Simulation summary

a mean-field microkinetic model on rev-vdW-DF2 (worse than guessing on published processes) gives thermal ALD of Rh on Rh(211) using sequential pulses of CpRh(C2H4)2, O2 and H2 (doses: 10 Pa for 2 s then 100 Pa for 10 s then 100 Pa for 10 s, with 5 s purges) (remark: this model missed its lab check; every site acts as a step edge in the model; the precursor already loosens a ligand as it lands; the model has no sink for the precursor's carbon, so any that stays limits growth; saturation is unsure, as dense layers rebuild the surface; no growth of Rh; that may be false, as this functional puts deposition too far uphill) a net Rh growth per cycle (100 °C) of 0.00 atoms/nm².
a mean-field microkinetic model on rev-vdW-DF2 (worse than guessing on published processes) predicts that thermal ALD of RhAl on Al/Rh-terminated RhAl(110) from Rh(acac)(CO)2, then AlH3(N(CH3)3) (doses: 10 Pa for 2 s then 100 Pa for 10 s, with 5 s purges, acac: acetylacetonate) (remark: this model missed its lab check; the model has no sink for the precursor's carbon, so any that stays limits growth; saturation is unsure, as dense layers rebuild the surface; by-products leave only because the model's crowding weakens their binding; growth, off the film's composition, with solid Al2O3 favoured; the co-reactant alone keeps depositing its own metal) has a net Rh growth per cycle (100 °C) of 1.0 atoms/nm².